{"compound": "a single Sn adatom on Ni(111)", "method": "RPBE", "adatom–Ni bond length (shortest) at the most stable site [Å]": 2.57, "height h at the preferred adsorption site, above the top atom of the clean surface [Å]": 2.12, "Bader charge at the lowest-energy site [e]": 0.45, "magnitude of the adatom's Hirshfeld magnetic moment (spin only) at the lowest-energy site [Bohr magnetons]": 0.12, "energy of the hcp hollow relative to the fcc hollow [eV]": 0.006}
{"compound": "single Co adatom on 2 ML pseudomorphic Ni/Co(0001)", "method": "RPBE", "remark": "the added element's arrangement is assumed", "adatom–Ni bond length (shortest) at the most stable site [Å]": 2.27, "height h at the preferred adsorption site, above the top atom of the clean surface [Å]": 1.72, "Bader charge at the lowest-energy site [e]": 0.19, "magnitude of the adatom's Hirshfeld magnetic moment (spin only) at the lowest-energy site [Bohr magnetons]": 2.22, "energy of the hcp hollow relative to the fcc hollow [eV]": -0.037}